Simulation summary

tetragonal (P42/nmc) ZrO2, clamped to the polar phase's (111) plane at -3% biaxial strain, in its own lowest orientation by HSE06 on r²SCAN+rVV10 geometries (remark: not checked against measurements; the tetragonal cell is distorted, and is tetragonal only on average) -> computed band-gap energy 5.86 eV
Si monovacancy near the interface between HfO$_2$ and Si(001), 1.7 Å into the Si from interface 1, the upper (001) face of Si against HfO2, at a site bonded to 4 Si, Fermi level at the VBM of Si, against Si by r²SCAN (remark: one site in one model; the carrier is trapped on other atoms nearby; not checked against measurements) -> formation energy of the defect with charge q = -2 4.75 eV
Sc-doped rocksalt GaN with 12.5% of the cation sites substituted, fully relaxed, single Ga$_{42}$Sc$_6$N$_{48}$ SQS by r²SCAN+rVV10 -> a-axis length 4.250 angstrom
Si$_{0.5}$Ge$_{0.5}$(100) with coadsorbed OH (on every dimer Si) and H (on every dimer Ge) in an alternating-side pattern along the row, etch step (*Ge)2(*GeH)Si(OH) + HF(g) + HF(g) → (*Ge)2(*GeH)SiF + HF(g) + H2O(g) (HF replacing OH, with a second HF as the proton's relay), cleavage of the 1.66 Å bond of the Si initially coordinated by O at 1.66 Å and Ge at 2.39, 2.39 and 2.46 Å, cell area 1.22 nm² by HSE06-D3(BJ)//r²SCAN+rVV10 with a CCSD(T) cluster correction (remark: r2SCAN+rVV10 missed its lab check on barriers; one random arrangement of the alloy) -> intrinsic activation barrier (referenced to the adsorbed reactants) 1.03 eV, ΔE‡ measured from the separated reactants 0.02 eV, E$_a$,rev (from adsorbed products) 1.18 eV, max(E$_{later}$ − E$_{earlier}$) over all pairs of states on the reaction pathway, desorption included 1.03 eV
TiN(111) terminated by a full O overlayer where the next N plane would sit, with one H per three O, reaction O-H* + TiCl4 → O-TiCl3* + HCl, simulation cell cross-section 0.93 nm² by rev-vdW-DF2//r²SCAN+rVV10 (remark: not checked against measurements; a structure isn't fully relaxed) -> energy of the adsorbed products relative to the separated reactants -0.40 eV, reaction energy between isolated reactants and isolated products -0.20 eV, desorption energy E$_{des}$ of the gas-phase product 0.20 eV
zinc(II) oxide, pair made of a Na dopant on a Zn site and an O vacancy, charge +1, atom: Zn with 3 O at 1.88 to 1.89 Å, 2.5 Å from the defect by r²SCAN -> ground-state Bader charge of Zn 1.19 e, Δq$_{Bader}$(Zn) relative to the pristine bulk -0.08 e
amorphous Al$_2$O$_3$ with 7.2 OH/nm², MoCl5 adsorbed on a full inhibitor layer of CF3COOH (bound by CF3COOH + OH* → C2O2F3* + H2O; 3.6 per nm²), 1.11 nm² surface unit cell, gas-phase pressure of 10 Pa by transition-state theory on r²SCAN+rVV10 (remark: not checked against measurements; one patch of a glass that a learned potential made; the slab has a lower form; with estimated vibrations) -> log10 of the equilibrium site occupancy (fraction of sites) by the intact molecule at 400 °C, neglecting reactions -9.6
Al (Fm-3m), interstitial B, most stable site, B next to 6 Al by r²SCAN -> d$_{min}$(B-Al) 2.12 angstrom, distance between the B atom and the closest Al site of the perfect lattice 1.99 angstrom
transition structure for the gas-phase addition of CH$_3$C(O)OH to the OSiH$_2$OSiH$_2$ ring to form CH$_3$C(O)OSiH$_2$OSiH$_2$OH, singlet path; second reactant: a molecular model of a siloxane ring of two Si; surface modeled: silica by ωB97X-D3(BJ) -> distance between the H and O atoms of the bond being broken 1.36 angstrom, MBO of the breaking H–O bond 0.36, distance between the Si and O atoms of the bond being broken 1.91 angstrom, MBO of the breaking Si–O bond 0.61, length of the forming H–O bond 1.07 angstrom, BO_Mayer(H–O) of the forming bond 0.68
a-SiO$_2$-coated a-InGaZnO$_4$, Zn atom (bonded to 4 O at 1.92 to 2.00 Å; 2.4 Å from the defect's centre; 0.4 Å into the amorphous InGaZnO4 from the interface) at an O vacancy with added 2 H (charge +2; 1.0 Å into the amorphous SiO2 from the interface) in a stack by r²SCAN ΔSCF on HSE06 geometries (remark: atoms' shifts narrowly missed their lab check; one small model of the interface; includes a wider rearrangement of the stack) -> Zn 2p core-level shift (CLS) referenced to the same atom in the defect-free cell 0.60 eV
decomposition of surface-bound RuOF to surface-bound RuO and F on Ru(0001) with 5.9 coadsorbed I atoms per nm², cell cross-section 1.02 nm^2 by RPBE//rev-vdW-DF2 (remark: the barrier may be too low, as DFT didn't follow the whole path) -> E$_a$ from the adsorbed reactant 0.94 eV, E$_{TS}$ − E(separately adsorbed products) 1.19 eV, change in transition-state energy from the clean surface, with both energies relative to the gas 1.20 eV
amorphous In-Ga-Zn oxide (In:Ga:Zn = 3:1:2), In atom (bonded to 6 O; 3.55 Å from the defect) at an O vacancy holding one H (charge +1; as H on metal; the missing O was bonded to 3 In and 1 Zn; nearest metals Zn at 1.7 Å, In at 2.2 Å, In at 2.5 Å, In at 2.6 Å and In at 3.4 Å) by HSE06 on r²SCAN geometries (remark: such values missed their lab check, which had only other elements; a learned potential made the glass; includes a lasting rearrangement of the glass) -> ¹¹⁵In C_Q -89 MHz
gaseous MoH(CO)3, name: tricarbonylhydridomolybdenum by binary-encounter-Bethe (BEB) theory on Hartree-Fock orbitals with an ωB97M-V threshold (remark: not checked against measurements; Hartree-Fock's electronic state may differ from DFT's) -> peak total electron-impact ionisation cross-section 13.2 Å², E(σ$_{max}$) for electron-impact ionization 86 eV
gas-phase ion-pair formation e⁻ + GeH2MeCl → GeHMeCl⁺ + H⁻ + e⁻ by CCSD(T)//ωB97X-D3(BJ) (remark: not checked against measurements) -> thermodynamic threshold (T = 0 K) 10.26 eV
amorphous indium gallium zinc oxide with an atomic ratio of In:Ga:Zn = 3:1:1, O atom (bonded to 3 In and 1 Zn; 2.81 Å from the defect) at an O vacancy (charge +2; the missing O was bonded to 4 In; nearest metals In at 2.3 Å, In at 2.4 Å, In at 2.5 Å, In at 2.6 Å and In at 3.6 Å) by r²SCAN (remark: such values missed their lab check; a learned potential made the glass) -> ¹⁷O C_Q 4.53 MHz, quadrupole asymmetry parameter η 0.58
cubic copper (Fm$\bar{3}$m), N interstitial, periodic simulation cell of 108 sites by r²SCAN (remark: not checked against measurements) -> site preference energy over off-center N in a vacant Cu site (any replaced atom returned to the bulk) 0.79 eV
gas-phase dissociative ionization e⁻ + Zr(tBu)Cl3 → ZrCl3 + tBu⁺ + 2 e⁻ by ωB97M-V//ωB97X-D3(BJ) (remark: not checked against measurements) -> thermodynamic threshold (T = 0 K) 9.22 eV
amorphous InGaZnO$_4$ quenched at 270 K/ps, Zn atom (neighbours O at 1.96, 2.03, 2.05 and 2.07 Å; H at 1.74 Å; nearest metal Zn at 2.74 Å; 1.74 Å from the defect) at interstitial H (charge 0; as H on metal; nearest metals Zn at 1.7 Å, In at 2.1 Å, Ga at 2.7 Å, Zn at 2.8 Å and Ga at 3.0 Å) by HSE06 on r²SCAN geometries (remark: a learned potential made the glass; the structure isn't a minimum in HSE06; the isotropic part lacks core polarization; this form is never the stable one in HSE06) -> ⁶⁷Zn isotropic hyperfine parameter A$_{iso}$ -26.3 MHz, ⁶⁷Zn hyperfine coupling A$_{xx}$ (smallest-magnitude principal value) -10.2 MHz, zinc-67 principal hyperfine parameter A of intermediate magnitude -31.6 MHz, principal ⁶⁷Zn hyperfine coupling constant of largest magnitude -37.2 MHz
substitutional F on the O site in amorphous In-Ga-O (In:Ga = 1:1), relative to half a molecule each of F$_2$ and O$_2$, electron chemical potential at the CBM, O site originally bonded to In at 2.05, 2.06 and 2.09 Å by HSE06 (relaxed in HSE06) (remark: a learned potential made the glass; not checked against measurements; one site in one model; the ion has left its site, so it's more like an interstitial near a neutral vacancy) -> formation energy at charge -1 0.32 eV
gallium(III) arsenide, interstitial Al diffusion, path: the lowest for long-range travel, charge +1 by r²SCAN -> barrier height for migration 1.43 eV
gas-phase reaction CHCCHCCCHCHO → CHCCHCCCH + HCO by a collision-limit estimate on CCSD(T)//PBE0-D3(BJ) with Lindemann falloff (remark: not checked against measurements) -> log₁₀ k$_{ub}$ (s⁻¹), upper bound at T = 300 °C and p(N$_2$) = 100 Pa -10.3
freestanding ($\bar{1}$01)-oriented monoclinic Hf$_{0.5}$Zr$_{0.5}$O$_2$ (P21/c) thin film with a thickness of 8 cation layers, Hf/Zr alternating plane by plane, after adsorption of 3 H$_2$O per side per 35 Å² cell by r²SCAN+rVV10 (remark: not checked against measurements; sensitive to the arrangement of H; the k-mesh can miss a band edge) -> bulk-referenced electron affinity (average of the two surfaces) 2.08 eV
reaction Ni(tmeda)* → Ni(CH3N(CH3)CH2CHN(CH3)CH3)* + H* on Ni(111), tmeda: tetramethylethylenediamine by rev-vdW-DF2 (remark: this method puts whole depositions too far uphill) -> Δ$_r$E for separately adsorbed species 0.45 eV
gaseous GaMe2Ph, name: dimethyl(phenyl)gallium by ωB97M-V//ωB97X-D3(BJ) -> Ga(4p) character of the attached electron's orbital at the anion's equilibrium geometry 53 %, Ga(4s) character of the attached electron's orbital at the anion's equilibrium geometry 14 %, C(2p) character of the attached electron's orbital at the anion's equilibrium geometry 14 %, H(1s) character of the attached electron's orbital at the anion's equilibrium geometry 6 %, fraction of the relaxed anion's excess-electron orbital outside the occupied free-atom shells 10 %, rms radius of the added electron's orbital at the anion equilibrium geometry 2.4 angstrom
amorphous SiO2 with 4.1 OH per nm², reaction Ru(tmm)(CO)3 → Ru(tmm)(CO)2* + CO (Ru(tmm)(CO)3 = tricarbonyl(trimethylenemethane)ruthenium) at a full inhibitor layer of trimethoxy(phenyl)silane (bound by SiPh(OMe)3 + H* → SiC8H11O2* + CH4O; 2.1 per nm²), 1.45 nm² cell by r²SCAN+rVV10 (remark: one patch of a glass that a learned potential made; the slab has a lower form) -> Bader partial charge on the reacting O atom in the transition-state structure -1.47 e, Bader partial charge on the reacting Ru atom in the transition-state structure 0.88 e, Bader partial charge on the reacting C atom in the transition-state structure 1.16 e
pristine Cu$_2$O(111), ordered monolayer of the thiol C6H6S (R-SH → RS* + H*, R = phenyl, H* on a surface anion), areal density 4.84 nm⁻², 3-molecule supercell by optB88-vdW on rev-vdW-DF2 geometries (remark: this kind of calculation missed its lab check; such changes were mostly too negative; a non-stoichiometric surface may be more stable; the molecules pull a cation off the surface, and may etch it) -> surface-dipole contribution to the work function change on coating (vacuum-level step, no band bending) -1.44 eV
elementary step N(CH$_3$)$_2$* + * → CH$_3$NCH$_2$* + H* on θ-CuAl$_2$(001) with Al termination by harmonic transition-state theory on rev-vdW-DF2 (remark: this method missed its lab check on barriers; the barrier may be too low, as DFT didn't follow the whole path) -> log₁₀ of the forward rate constant k$_f$ (s⁻¹) at 200 °C 4.2, log₁₀ of the forward rate constant k$_f$ (s⁻¹) at 300 °C 5.8, log₁₀ of the forward rate constant k$_f$ (s⁻¹) at 400 °C 6.9, log₁₀(k_−1/s⁻¹), reverse step, per site with θ = 1 for each reacting adsorbate, T = 300 °C 3.4
rock-salt Al$_{0.75}$Sc$_{0.25}$N with 18.8% Si substitution and 6.25% compensating cation vacancies (both per cation site), fully relaxed, single Al$_{24}$Sc$_{12}$Si$_9$N$_{48}$ SQS by r²SCAN (remark: the same calculation in r2SCAN+rVV10 missed its lab check) -> energy referenced to the wurtzite polymorph 250.6 meV per formula unit
the gas-phase dissociative electron attachment e⁻ + TaCl4(OMe) → TaCl3(OMe)⁻ + Cl by B2GP-PLYP-D3(BJ)//ωB97X-D3(BJ) (remark: not checked against measurements) -> thermodynamic threshold (T = 0 K) 2.53 eV
polar orthorhombic (Pca21) ZrO2 with Se on 6.25% of the anion sites, variable-cell relaxation to zero stress, Zr$_{32}$O$_{60}$Se$_4$ supercell by r²SCAN -> mean strain-clamped static permittivity, electronic plus ionic 30.0, ε$_{11}$^S (static, a = long axis) 25.7, clamped static relative permittivity along b 28.4, ε$_{33}$^S (static, polar axis c) 35.9
dissociation of adsorbed SiI$_3$ into adsorbed SiI$_2$ and I on the Ni/Si-terminated NiSi(111) surface by harmonic transition-state theory on optB88-vdW//rev-vdW-DF2 (remark: the same calculation in rev-vdW-DF2 missed its lab check on barriers; the surface itself rearranges; a bond is so stretched that an adsorbate may be little more than its pieces) -> log₁₀(k_−1/s⁻¹), reverse step, per site with θ = 1 for each reacting adsorbate, T = 300 °C 6.2
SiO$_2$ layer on Si(001) (model no. 2), Si dangling bond (backed by three Si, a centre of the Pb family) near the interface, 1.2 Å into the Si from interface 2, total charge 0, reaction: Si-H + HF → Si-F + H2 by HISS (remark: one path at one site in one model; more than one step, with one saddle converged; the products have a lower arrangement; not checked against measurements) -> energy of the transition state relative to the final state 2.03 eV